Calculated properties

* Si–N bond-breaking reaction between HF and SiF₃-N(SiH₃)₂ (silicon nitride in the cluster approximation) under aqueous conditions, microsolvated by 3 extra waters, 1 mol/L etchant, associative route: PBE0-D3(BJ)/SMD//B3LYP-D4 (remark: this method missed its lab check) Gibbs free energy of the reactant complex relative to the separated reactants at 25 °C 35.1 kJ mol⁻¹, free energy of TS1 with respect to the isolated reactants at 25 °C (Si–F formation with 2 H transfers) 37.6 kJ mol⁻¹, ΔG of the first intermediate (adduct) vs. separated reactants at 25 °C 3.2 kJ mol⁻¹, free energy of the hydrogen-transfer transition state TS2 with respect to the isolated reactants at 25 °C 23.5 kJ mol⁻¹, ΔG of the second intermediate vs. separated reactants (adduct, 25 °C) 8.2 kJ mol⁻¹, ΔG(isolated reactants → TS3) at 25 °C with the Si-O bond forming in TS3 26.0 kJ mol⁻¹
* baddeleyite-type hafnium dioxide, Au_Hf center, under the most favourable growth conditions for the dopant, Δμ_Au = 0 eV and Δμ_Hf = -9.21 eV relative to the elemental phases: r2SCAN with HSE06 band edges (remark: not checked against measurements) charge-state +1 formation energy (E_F at the VB maximum) 2.34 eV, charge-state 0 formation energy (E_F at the VB maximum) 4.00 eV, charge-state -1 formation energy (E_F at the VB maximum) 5.24 eV, charge-state -2 formation energy (E_F at the VB maximum) 8.51 eV, charge-state -3 formation energy (E_F at the VB maximum) 12.00 eV, defect formation energy with E_F halfway between the VBM and CBM 2.40 eV
* Pd/Si-terminated Fe2P-type Pd2Si(0001) with a flat, clean surface, cut with its top layer 1.75 Å above the next (Pd/Si) layer, termination variant 1, 145 Å² surface cell: PBEsol + Boltzmann transport (remark: the same calculation in r2SCAN missed its lab check on pure metals) diffuse scattering fraction 1 - p (0 for specular scattering) 0.061, thickness-normalized surface resistivity contribution, Δρ·t per surface, thick film 3.18 μΩ cm nm, 1 - p, unrelaxed (0 for a specular surface) 0.100, (ρ − ρ_bulk)·d per surface of a thick film in the fully diffuse limit 51.79 μΩ cm nm
* interstitial C at the coincidence interface of B20 CoSi(001) with O-terminated α-quartz SiO2(0001), 1 solute per 1.54 nm², 8:7 surface unit cell match, twist angle 0°, SiO₂ strain 2.9% and 1.8%: RPBE (remark: not checked against measurements; an idealized interface, with no sites tried inside the SiO2; the partner has distorted; the host has moments that may be an artifact; the interface was relaxed in a higher electronic state) E_seg at the most stable site, relative to a bulk CoSi interstitial site (negative = bound) -3.67 eV
* iridium diphosphide (IrP₂) [P2₁/c]: RPBE//rev-vdW-DF2 (remark: on a k-mesh that can miss the band edges) calculated bandgap energy 0.71 eV [experiment: optical gap = 1.1 eV (arsenopyrite, single crystal, 295 K, contains 0.24 wt% Sn and 0.006 wt% Cu, optical absorption)]
* α-gallia, S_O center: r2SCAN with HSE06 band edges (remark: such peaks were too low in GaN) PL band maximum ħω_max for radiative capture of a CBM electron in charge state +1 2.23 eV
* zinc-blende InP [F-43m], Ag on In's site: DD-RSH-CAM upper limit of the stable charge-state range 0.00 e, lowest value of q among the stable charge states -2 e
* a-InZnO (In:Zn = 1:3), O atom (bonded to 3 In and 1 Zn; 3.56 Å from the defect) at an O vacancy holding two H (charge +2; as one H on metal and a hydroxyl; the missing O was bonded to 1 In and 3 Zn; nearest metals Zn at 1.9 Å, Zn at 1.9 Å, In at 2.4 Å, Zn at 2.5 Å and Zn at 3.0 Å): r²SCAN (remark: not checked against measurements; a learned potential made the glass; without the cell's charged background, about 0.2 eV higher per unit of positive charge; with the core hole its sign may differ) initial-state chemical shift of the O 1s binding energy from its mean in the defect-free film -0.13 eV, ΔE_B(O 1s, initial state) with respect to the same site in the defect-free cell 0.23 eV